| formula | case | functional | remark | log10 of the forward rate coefficient in s⁻¹ at 200 °C | log10 of the forward rate coefficient in s⁻¹ at 300 °C | log10 of the forward rate coefficient in s⁻¹ at 400 °C |
|---|---|---|---|---|---|---|
| the reaction Ni(Cp)* → Ni* + (Cp)* on Ni/Si-terminated NiSi(111) precovered with 10.4 O per nm² | 1.16 nm² cell | harmonic transition-state theory on rev-vdW-DF2 | this method missed its lab check on clean surfaces' barriers; the surface itself rearranges; the layer rearranges into a lower form than its reference; an adsorbed state may be short-lived; the layer has a lower arrangement that the search missed; the saddle has no imaginary mode on a rigid slab; counts from the reactant's rearranged layer; the top may be too high, as its layer is in a higher form than the reactant's; the search may have missed a lower arrangement of the layer; may include a further rebuilding of the surface | 10.1 | 10.5 | 10.8 |